First-principles data

monoclinic C₂Ge₅Si₃ in #8, antimony dopant on a germanium site (site 1 of 5), 10% Sb; GGA-PBE; D(E) averaged from about 0.4 eV below to about 0.4 eV above E_F 0.130 states/eV per atom
BaSi2 in P6/mmm, (11-20) surface, 12.3 Å film; r²SCAN (remark: doubtful: it includes the strain energy of another functional's geometry); γ_surf 0.31 J m⁻²
rhombohedral ClHNa₂ in #166, sulfur dopant on a chlorine site, under -0.8% of biaxial strain in the (0001) plane ({111} on the underlying cubic axes), 1 in 7; PET-OMat-S+D3(BJ) (machine-learned potential); energy of substitution 2.82 eV
rhombohedral C₄Nb₃Zr in #166, hafnium dopant on a niobium site (site 2 of 2), 1 in 12; PET-MAD-S 1.6 (machine-learned potential); energy of substitution -0.96 eV
monoclinic S₂Se₂SnTi in #6; PBE+D3(BJ); calculated VBM–CBM gap 0.00 eV
TaNbC2 in P4/mmm; GGA-PBEsol; D(E) averaged from about 0.2 eV below to about 0.2 eV above E_F 0.332 states/eV per atom; average Fermi velocity 8.647 10⁵ m/s
MoPt₂, film, in (001) orientation,, about 12 Å thick; GGA-PBE; D(E) averaged from about 0.2 eV below to about 0.2 eV above E_F 0.850 states/eV per atom
tetragonal Al₂AsP in #115; AM05; calculated VBM–CBM gap 1.19 eV
FeCoPdNi in Pmmm, Cu substituting for Co, 25% Cu; GGA-PBEsol; cell length a 3.576 Å; b lattice parameter 3.616 Å; length of lattice vector c 3.665 Å; average distance from the dopant site to its 12 nearest neighbors 2.578 Å; change in average atomic volume 0.613 %
NaCl-type OSr, neutral strontium vacancy defect, 32-atom cell, O-rich; MACE-MPA-0+D3(BJ) (machine-learned potential); E_form 0.82 eV
trigonal AlAsGa₂P₂ in #156, (112̄0) surface plane, 5.9 Å film; HSE06@PBE; calculated VBM–CBM gap 1.13 eV
orthorhombic Be₃O₄Zn in #38, chlorine dopant on an oxygen site (next to 4 Be), 1 in 16; GGA-PBE; calculated width of the largest electronic gap close to E_F 3.137 eV; calculated HOMO-LUMO gap 0.000 eV